| compound | case | functional | average Bader charge per Al atom [e] | average Bader charge per Sc atom [e] | average Bader charge per Hf atom [e] | average Bader charge per N atom [e] | average Bader charge per C atom [e] |
|---|---|---|---|---|---|---|---|
| cation-anion co-doped bulk Al0.67Sc0.33N in the graphite-like hexagonal phase (sheets held planar, Hf replacing 2.08% of cations and C replacing 2.08% of anions) | 0 GPa, Al31Sc16HfCN47 quasirandom supercell, single configuration | r2SCAN+rVV10 | 2.51 | 1.88 | 2.31 | -2.28 | -2.92 |